DFT results

* NbW4 (Fmmm), (010) surface, 4.5 Å film: DFT (PBEsol) average DOS within approximately ±0.2 eV of the Fermi level 1.110 states/eV per atom
* SnCuO2 (P4mm), sheet, 3 layers: DFT-LDA (remark: doubtful) average DOS within approximately ±0.2 eV of the Fermi level 0.363 states/eV per atom
* ScGaN2 (R-3m), (11-20) surface plane, film 6.2 angstroms in thickness: DFT-LDA ionization potential 4.41 eV
* L1₁-ordered PtCu, (11-20) surface plane, film 5.5 angstroms in thickness: MEAM (force field) surface formation energy 1.96 J m-2